compound & space group & functional & result \\
\hline
Ca$_3$Cu$_7$Ga$_2$ & R$\bar{3}$m, rhombohedral & r²SCAN & real relative permittivity (n² − k²) at 633 nm -12; ε$_2$ at 633 nm 12 \\
Ag2PbAuCl8 & P2/m & HSE & calculated VBM–CBM gap 0.00 eV \\
Li$_2$CeTeO$_6$ & R$\bar{3}$, rhombohedral & r2SCAN + spin-orbit coupling & magnitude of the valence-band spin splitting 0.00 meV; spin-splitting parameter α of the valence band 0.00 eV Å; conduction band spin-splitting energy 0.00 meV; CB spin-splitting coefficient α 0.00 eV Å \\
Ba$_4$SrIn$_5$Sn & P$\bar{6}$m2, hexagonal & r²SCAN & shear modulus of elasticity 16.8 GPa; tensile modulus 42.6 GPa; Poisson's coefficient ν 0.27; mass density 5.66 g/cm^3; modulus of hydrostatic compression 30.7 GPa; universal anisotropy 0.13 \\
K$_2$CoBr$_6$ & R$\bar{3}$m, rhombohedral & r2SCAN+U+rVV10 & average Bader charge of K 0.87 e; average Bader charge of Co 1.08 e; average Bader charge of Br -0.47 e \\
Fe$_2$Pd$_9$Sb & P4/mmm, tetragonal & r²SCAN & average volume per atom 15.0 Å3/atom \\
Ta$_4$Nb$_3$Cr & P4/mmm, tetragonal & r²SCAN & tantalum 5d occupation number per atom 3.9; occupied Ta 5d band center relative to the Fermi level -1.80 eV; niobium 4d occupation number per atom 4.3; occupied Nb 4d band center relative to the Fermi level -1.76 eV; chromium 3d occupation number per atom 5.2; occupied Cr 3d band center relative to the Fermi level -1.55 eV \\
LaOTeS$_2$ & P4/nmm, tetragonal & r²SCAN & N_5d(E$_F$) of La in states/(eV·La atom) 0.011; N_4f(E$_F$) of La in states/(eV·La atom) 0.004; N_2p(E$_F$) of O in states/(eV·O atom) 0.006; N_5s(E$_F$) of Te in states/(eV·Te atom) 0.017; N_5p(E$_F$) of Te in states/(eV·Te atom) 0.40; N_3p(E$_F$) of S in states/(eV·S atom) 0.14 \\
RbPuSnI$_6$ & P312, trigonal & r2SCAN+U & saturation magnetic polarisation J$_s$ 0.13 T \\
Cs$_2$PbAt$_2$Cl$_2$ & I4/mmm, tetragonal & r2SCAN+rVV10 & average volume per atom 43.9 Å3/atom \\
Sr$_2$YbCu$_2$O$_4$Cl$_2$ & I4/mmm, tetragonal & r2SCAN+U & electronic DOS at the Fermi energy 0.52 per eV per atom \\
Nb$_5$RhIr$_4$ & P4/mmm, tetragonal & r²SCAN & plasma frequency ω$_p$ 7.14 eV; root mean square (RMS) electron velocity on the Fermi surface 6.35 ×10⁵ m/s; λ × ρ$_0$ 6.45 ×10⁻¹⁶ Ω m²; ω$_p$,min 6.37 eV; largest intraband plasma frequency 7.49 eV; product of bulk resistivity and mean free path (ρ$_{0λ}$) along the optimal axis 5.73 ×10⁻¹⁶ Ω m² \\
NaTlIn2I4 & P2/m & r2SCAN+rVV10 & thallium 6s occupation number per atom 2.0; occupied Tl 6s band center relative to the valence band maximum -4.95 eV; thallium 6p occupation number per atom 1.0; indium 5s occupation number per atom 2.0; occupied In 5s band center relative to the valence band maximum -3.42 eV; indium 5p occupation number per atom 1.0 \\
LiAlSbS$_4$ & Imma, orthorhombic & HSE & calculated VBM–CBM gap 0.00 eV \\
skutterudite Rh$_2$Ge$_3$Se$_3$ & - & r²SCAN & C$_{15}$ 0.5 GPa \\
Sc3Hf3TiN8 & R-3m & r²SCAN & CIE 1976 lightness 56; CIELAB a* (+ red, − green) -3; CIELAB b* (+ yellow, − blue) -16; chroma C* 16 \\
K$_5$TlF$_6$ & C2/m, monoclinic & r²SCAN & enthalpy of formation -2.75 eV atom⁻¹ \\
Ta$_2$Mn$_3$Fe & P6$_3$/mmc, hexagonal & r²SCAN & principal EFG component V$_{zz}$ at the Ta site 2.00 ×10²¹ V/m²; asymmetry parameter η of the Ta EFG tensor 0.15; Ta quadrupolar coupling magnitude 153 MHz; highest-frequency Ta NQR line 32.8 MHz; principal EFG component V$_{zz}$ at the Mn site -2.29 ×10²¹ V/m²; asymmetry parameter η of the Mn EFG tensor 0.47 \\
Np3PuO8 & Pm-3m & r2SCAN shifted to the HSE06 gap & direct-transition absorption coefficient α(589 nm) 0.00 per μm; maximum theoretical PV efficiency for a 0.5-micrometer-thick absorber (direct absorption only) 16.1 % \\
Sr$_4$GaSn$_3$ & Pmm2, orthorhombic & r²SCAN & C$_{44}$ 19.1 GPa; C$_{55}$ 24.7 GPa; C$_{66}$ 33.9 GPa \\
CaLa2YFe & P4/mmm & r²SCAN & La quadrupolar coupling magnitude 37.2 MHz; highest-frequency La NQR line 7.12 MHz; principal EFG component V$_{zz}$ at the Y site -11.9 ×10²¹ V/m²; asymmetry parameter η of the Y EFG tensor 0.00; principal EFG component V$_{zz}$ at the Fe site -2.55 ×10²¹ V/m²; asymmetry parameter η of the Fe EFG tensor 0.00 \\
MnCoRhAl & F$\bar{4}$3m, cubic & r²SCAN & mean atoms-in-molecules (AIM) basin volume for Mn 10.4 Å³; mean atoms-in-molecules (AIM) basin volume for Co 14.2 Å³; mean atoms-in-molecules (AIM) basin volume for Rh 21.0 Å³; mean atoms-in-molecules (AIM) basin volume for Al 6.0 Å³ \\
SrY$_3$In$_4$ & P4/mmm, tetragonal & r²SCAN & yttrium 4d occupation number per atom 2.1; occupied Y 4d band center relative to the Fermi level -1.94 eV; indium 5s occupation number per atom 1.3; occupied In 5s band center relative to the Fermi level -5.68 eV; indium 5p occupation number per atom 2.3; occupied In 5p band center relative to the Fermi level -1.95 eV \\
Ba$_2$PdPt$_4$Ge$_3$ & P$\bar{4}$m2, tetragonal & r²SCAN & average Bader charge of Ba 1.31 e; average Bader charge of Pd -0.20 e; average Bader charge of Pt -0.85 e; average Bader charge of Ge 0.33 e \\
Rb$_3$OsH$_7$ & Fmm2, orthorhombic & r²SCAN & hole effective mass along the b axis 14 mₑ; hole effective mass along the a axis 39 mₑ; m*$_h$,∥c 43 mₑ \\
CaIn$_2$Ga$_4$ & Cmcm, orthorhombic & r²SCAN & average volume per atom 22.3 Å3/atom \\
K2CaAtO6 & Fm-3m & r²SCAN & average volume per atom 15.6 Å3/atom \\
Cu3Rh3S8 & R-3m & r²SCAN & C$_{11}$ 159 GPa; C$_{12}$ 91.0 GPa; C$_{13}$ 91.4 GPa; C$_{33}$ 142 GPa; C$_{44}$ 25.8 GPa; C$_{14}$ -0.8 GPa \\
SrIrSbO6 & P-31c & r²SCAN & average Bader charge of Sr 1.72 e; average Bader charge of Ir 2.07 e; average Bader charge of Sb 2.99 e; average Bader charge of O -1.13 e \\
VSe$_2$ & C2/m, monoclinic & r2SCAN+rVV10 & electronic DOS at the Fermi energy 0.44 per eV per atom \\
Pr$_2$Rh$_3$Ge & R$\bar{3}$m, rhombohedral & r²SCAN & plasma frequency ω$_p$ 4.52 eV; root mean square (RMS) electron velocity on the Fermi surface 5.34 ×10⁵ m/s; λ × ρ$_0$ 13.3 ×10⁻¹⁶ Ω m²; ω$_p$,min 3.93 eV; largest intraband plasma frequency 5.51 eV; product of bulk resistivity and mean free path (ρ$_{0λ}$) along the optimal axis 9.41 ×10⁻¹⁶ Ω m² \\
CsBiMn$_2$I$_8$ & R$\bar{3}$, rhombohedral & r2SCAN+U+rVV10 & Bi quadrupolar coupling magnitude 0.563 MHz; highest-frequency Bi NQR line 0.094 MHz; principal EFG component V$_{zz}$ at the Mn site -2.74 ×10²¹ V/m²; asymmetry parameter η of the Mn EFG tensor 0.00; Mn quadrupolar coupling magnitude 21.9 MHz; highest-frequency Mn NQR line 6.56 MHz \\